HSE06 (relaxed in HSE06) gives H interstitial in low-density amorphous InGaZnO4 (5.24 g/cm³) (remark: a learned potential made the glass; the activation energy is too high, to judge by measurements) a sample-to-sample σ of the long-range Em referenced to the deepest site, q = +1 of 0.13 eV.